DFT results

Within SOGGA, the (100) surface of VNi3 (Pmmn) (8.1 Å film) is found to have a work function φ of 4.99 eV. Measurements on Ag (Fm-3m) find a work function of 4.7 eV (photoelectric). Within HSE, a fcc Ag(311) slab (thickness t = 8.6 Å) is found to have a work function φ of 4.07 eV. Within DFT-LDA, the (110) surface of Pt2ZnSi2 (C2/m) (16.5 Å film) is found to have a work function φ of 5.05 eV. A sheet of ZrSnSe4 (Pmn21) (1 layer) was studied in r²SCAN (remark: doubtful), where its work function φ equals 6.15 eV. Within HISS, a GaCu2PdSc4(10-10) slab (#166) (thickness t = 4.0 Å) is found to have a work function φ of 3.27 eV. Within GGA-PBEsol, a Ga4Ag2Sc3(110) slab (#12) (thickness t = 11.8 Å) is found to have a work function φ of 3.75 eV. The (10-10) surface of Au5Cu (P-62m) (8.5 Å film) was studied in r²SCAN, where its work function φ equals 5.00 eV. Within r²SCAN, a (101) film of Nb4CrSi3 (about 9 Å thick, with Hf for the outermost Nb) is found to have a work function φ of 3.80 eV. a VLaO3(100) slab (#62) (thickness t = 5.5 Å) was studied in EV93 (remark: not the ground state), where its work function φ equals 2.41 eV. a Ga2V3TaC2(11-20) slab (#156) (thickness t = 7.4 Å) was studied in GGA-PBEsol, where its work function φ equals 3.81 eV. Within DFT-LDA, a sheet of Hf2SnSe5Te (Cm) (1 layer) (remark: doubtful) is found to have a work function φ of 5.64 eV. an Al3Ru(001) slab (#136) (thickness t = 9.8 Å) was studied in DFT-LDA, where its work function φ equals 3.89 eV. A (100) film of Ti5Sn (about 8 Å thick, with Hf for the outermost Ti) was studied in BEEF-vdW, where its work function φ equals 4.37 eV. Within HSE12, a Pd3Te2(010) slab (#72) (thickness t = 10.9 Å) is found to have a work function φ of 4.85 eV. Within GGA-PBEsol, an In4Ag5(010) slab (#2) (thickness t = 9.1 Å) is found to have a work function φ of 4.26 eV. Within r²SCAN, a MoVNb2(110) slab (#216) (thickness t = 4.5 Å) is found to have a work function φ of 4.42 eV. a Rh3Mg2Si(010) slab (#65) (thickness t = 12.7 Å) was studied in HLE17, where its work function φ equals 4.87 eV. an IrCr(11-20) slab (#187) (thickness t = 9.3 Å) was studied in r²SCAN (remark: doubtful: the cells may be in different spin or electronic states, so their differences needn't come from the stated change), where its work function φ equals 4.71 eV. a Cu3Ir2(10-11) slab (#166) (thickness t = 6.9 Å) was studied in GGA-PBEsol, where its work function φ equals 4.99 eV. a SnWS3Se(110) slab (#44) (thickness t = 15.3 Å) was studied in HSE12s, where its work function φ equals 5.73 eV. Within DFT-LDA, a Sn3AuSb(001) slab (#14) (thickness t = 17.8 Å) is found to have a work function φ of 4.37 eV. A (101) thin film of Ru2BaAs2 (thickness: approx. 8 Å, indexing: ordered cell, substitution: P for outermost As) was studied in r²SCAN, where its work function φ equals 3.97 eV. Within rVV10, a 2D sheet of CoTeBr (#59) (1-layer) is found to have a work function φ of 5.81 eV. Within GGA-PBEsol, a HT-PtTiGe(001) slab (#62) (thickness t = 11.2 Å) is found to have a work function φ of 4.40 eV. Within HSE, the (110) surface of Ti2VSn (P4/mmm) (4.7 Å film) (remark: doubtful) is found to have a work function φ of 4.41 eV. a Ni2Co3(10-11) slab (#166) (thickness t = 8.5 Å) was studied in GGA-PBEsol, where its work function φ equals 4.74 eV. Within HSE, the (010) surface of HfPt3Pd4 (Immm) (9.9 Å film) is found to have a work function φ of 4.85 eV. an AgPdSrBa(110) slab (#216) (thickness t = 10.8 Å) was studied in DFT-LDA, where its work function φ equals 2.45 eV. an Ag4Au(10-11) slab (#166) (thickness t = 9.9 Å) was studied in HSE12s, where its work function φ equals 4.22 eV. Within r²SCAN, an AuBa2(100) slab (#140) (thickness t = 3.9 Å) is found to have a work function φ of 2.07 eV. The (11-20) surface of Y5N (R-3m) (6.9 Å film) was studied in r²SCAN+SOC, where its work function φ equals 2.98 eV. a Mo4W2TaTi2(001) slab (#12) (thickness t = 20.1 Å) was studied in EV93, where its work function φ equals 4.02 eV.